HSE06 predicts that Nb9AlB17 [C2/m, #12] (far pair) (remark: doubtful: it includes the strain energy of another functional's geometry) has an interaction energy of the pair (negative for attraction) of -0.414 eV. PBEsol gives a neutral Al monovacancy (site 1 of 3) in Sr2Pt3NiAl4 [P-4m2, #115] (30-atom cell, from the pure elements) a formation energy of 2.21 eV. LDA predicts that Ag2In4BiSbTe4 [C222, #21] has a bulk modulus of 46 GPa. PBEsol+DMFT predicts that Li-site Zn in hexagonal lithium manganese borate (1 in 6) (remark: not the ground state) has a largest lasting moment of a d shell in the paramagnet of 4.856 μB and a largest instantaneous moment of a d shell of 4.870 μB.